According to HSE06//r2SCAN+rVV10, initially bare rutile TiO2(110), after replacing 3.5 O per nm² by S (cell area 1.15 nm²) (remark: sensitive to the slab's thickness) has a change in the vacuum level from the unmodified surface, with potentials aligned deep in the slab of 0.39 eV.

At the RPBE//r2SCAN+rVV10 level, F-passivated Si(111) slab, one F per top Si atom, with 3.5 F per square nanometre adsorbed on it (cell area 1.15 nm²) (remark: a rebuilt layer, which a real surface needn't reach; r2SCAN+rVV10 missed its lab check on level shifts) shows a change in the vacuum level from the unmodified surface, with potentials aligned deep in the slab of -0.28 eV.

According to RPBE//r2SCAN+rVV10, the initially bare GaN(10-10) surface at HBr coverage of 6.1 nm⁻² (cell area 0.99 nm²) has a change in the vacuum level from the unmodified surface, with potentials aligned deep in the slab of 1.49 eV.

At the RPBE//r2SCAN+rVV10 level, a restructured fluorinated hexagonal-La<sub>2</sub>O<sub>3</sub>(0001) slab with F, after exchanging 5.0 O per nm² for 2 F each (cell area 1.20 nm²) shows a change in the vacuum level from the unmodified surface, with potentials aligned deep in the slab of 0.59 eV.